First-principles data

polar orthorhombic (Pca21) Hf0.5Zr0.5O2 with Ge on 6.25% of the cation sites, (001) film at +1% biaxial strain, one quasi-random Hf15Zr15Ge2O64 cell, uniform polarization reversal with the polar and spacer layers swapping roles by r2SCAN+rVV10 (remark: not checked against measurements; the path passes a structure below both polar states) => activation barrier for ferroelectric switching 13.3 meV per formula unit
Be replacing Zn at the 180° (213̄0) DW in wurtzite-phase ZnO, IDB* inversion domain boundary, kinks every 2½ unit cells, wall step by motion of these kinks, defect charge 0, 1 defect per 89 Å² of wall by r2SCAN on r2SCAN+rVV10 geometries (remark: not checked against measurements) => barrier to the wall stepping through the defect in the more favorable direction 0.651 eV, barrier to the wall stepping through the defect in the less favorable direction 0.653 eV, overall barrier to wall passage through the defect, lower-barrier direction 0.651 eV, largest overall uphill energy for the domain wall to get past the defect, harder of the two directions 0.661 eV, DW migration barrier, defect-free, same wall area 0.486 eV
SF₄ on unpassivated NiAl(110), coverage 1.08 per nm², reacted: split into S (on Al and Ni), 2 × F (on Al and Ni) and 2 × F (on Al), 4 S-F bonds opened by rev-vdW-DF2 (remark: the same calculation in r2SCAN+rVV10 missed its lab check; other products may be lower) => reactive adsorption energy from the gas (negative if exothermic) -8.56 eV
vapor-phase reaction of SiH₃N(CH₃)₂ with Al(CH₃)₃ to form SiH₂(CH₃)(N(CH₃)₂) and AlH(CH₃)₂ by transition-state theory with Eckart tunneling on CCSD(T)//ωB97X-D3(BJ) (remark: not checked against measurements) => common logarithm of the high-pressure limiting rate coefficient in cm³ molecule⁻¹ s⁻¹ at 100 °C -24.1, common logarithm of the high-pressure limiting rate coefficient in cm³ molecule⁻¹ s⁻¹ at 200 °C -22.4, common logarithm of the high-pressure limiting rate coefficient in cm³ molecule⁻¹ s⁻¹ at 300 °C -21.2, common logarithm of the high-pressure limiting rate coefficient in cm³ molecule⁻¹ s⁻¹ at 400 °C -20.4
gas-phase reaction CH2CHCCH → CHCHCCH + H by a collision-limit estimate on ωB97M(2)//PBE0-D3(BJ) with Lindemann falloff (remark: not checked against measurements) => lg(k_upper / s⁻¹) at 300 °C, 100 Pa of N₂ -26.4
am-InGaZnO₄, In atom (bonded to 6 O; 3.55 Å from the defect) at an O vacancy (charge 0; the missing O was bonded to 3 In and 1 Ga; nearest metals In at 1.8 Å, In at 2.0 Å, In at 2.2 Å, Ga at 2.4 Å and Ga at 3.3 Å) by HSE06 on r2SCAN geometries (remark: such values missed their lab check, which had only other elements; a learned potential made the glass) => quadrupole coupling constant C_Q of ¹¹⁵In 230 MHz
m-hafnia, W_{Hf}-Va_{Hf} pair, q = -2 by r2SCAN => average Bader charge of 2 Hf atoms 4.3 Å from the defect center 2.63 e, QTAIM charge of a single Hf atom 4.5 Å away from the defect centre 2.66 e
GeO₂-covered Ge(001), mean line of the regular O atoms inside the amorphous GeO2 in a stack by r2SCAN ΔSCF on HSE06 geometries (remark: one small model of the interface) => XPS binding energy of O 1s from the germanium valence-band edge, calibrated to a single measured peak 531.52 eV
initially bare bixbyite In2O3(111), after replacing 3.4 O per nm² by 2 Br each, reaction O(surface) + Br2(g) → 2 Br(surface) + 1/2 O2(g), 1.78 nm² cell by rev-vdW-DF2//r2SCAN+rVV10 (remark: not checked against measurements; a rebuilt layer, which a real surface needn't reach) => mean energy change of the reaction on going from zero to this coverage -0.79 eV
a shorted capacitor of polar (Pca21) Hf0.5Zr0.5O2 (111) between Pt(111) electrodes, 6 cation planes thick, ordered alloy, fcc Pt strained to fit the film, abrupt single-domain model, polarization counted from cubic fluorite by RPBE on r2SCAN+rVV10 geometries (remark: not checked against measurements; an electrode reconstructed) => electric field in the film perpendicular to the interfaces (positive in the polarisation direction) 0.1 MV/cm
w-AlN:In with In at 16.7% of cation sites, (0001) layer biaxially strained by -1%, one quasi-random Al₄₀In₈N₄₈ structure, one polar domain by r2SCAN+rVV10 (remark: this method missed its lab check) => d33,f along the film normal 3.12 pm/V
otherwise H-terminated Si(110), reaction NH3(g) → NH2* + H* (dissociative adsorption) at two top atoms that surface each other across a trough (bare Si and bare Si), surface cell area 1.25 nm² by HSE06-D3(BJ)//r2SCAN+rVV10 (remark: not checked against measurements) => reactant adsorption energy (negative if bound) -1.69 eV, reaction energy relative to the separated reactants -2.46 eV